Simulation summary

When C₈H₁₄O₆Se₂ (space group P-1) is calculated with r²SCAN+D3(BJ), the computed band gap is 4.85 eV.

We ran LAK on CdHg₃STe₃ (space group Pmm2) and found that its computed band gap is 0.00 eV.

When PbCd3SeTe3 (space group Pmm2) (+0.5% biaxial strain in the (001) plane) is calculated with HSE, the mean atomic volume is 36.6 Å^3/atom.

We ran WC on ordered NaSi₀.₇₅Ge₀.₂₅ (space group Pmm2) (+1% biaxial strain in the (010) plane, other dimensions held) and found that its density of states within about 0.2 eV of the Fermi energy is 0.268 states/eV per atom.

When ordered NiAl₀.₅In₀.₅ (space group Pmma) is calculated with r²SCAN, the mean atomic volume is 15.4 Å^3/atom.

When NbMoAl₆ (space group Cmmm) is calculated with OFR2, the computed band gap is 0.00 eV.

When Si2HCl5 (space group P21/c) is calculated with LDA, the computed band gap is 4.64 eV.

When RuCu₂O₂F₄ (space group C2/m) (on the lattice of RuAg2O2F4) is calculated with HSE, the computed smallest direct gap is 1.401 eV and the 50th-percentile optical transition energy is 2.150 eV.

We ran GGA-PBEsol on Cs₂PbTe₂ (space group Ibam) (remark: doubtful) and found that its CBM effective mass is 1.21 m_0.

We ran HSE06+D3 on C14H12Cl6Si2 (space group P-1) (+1% biaxial strain in the (001) plane) and found that its computed band gap is 5.23 eV.

When LiBSe₂ (space group I-42d) (-1.5% uniaxial strain along [001], other dimensions held) is calculated with r²SCAN, the CBM effective mass is 0.40 m_0.

We ran PET-OMat-S (machine-learned potential) on VMoP₂ (space group P6₃/mmc) (remark: without LO-TO splitting) and found that its highest Γ-point phonon frequency is 432 cm⁻¹.

When VSn₂Pt₂Se₁₀ (space group P-3m1) is calculated with rev-vdW-DF2, the magnetization M is 0.08 μB per atom.

We ran r²SCAN on BaScAuTe₃ (space group Cmcm) (-1.6% biaxial strain in the (001) plane) and found that its E_strained − E_unstrained is 4.871 meV/atom and its mean in-plane normal stress in the tension-positive convention is -1.642 GPa.

When Zr₃NbCN₂ (space group Imm2) is calculated with GGA-PBEsol, the E_f is -1.29 eV/atom.

We ran GGA-PBEsol on L12 PtCo₃ and found that its magnetization M is 1.38 μB per atom.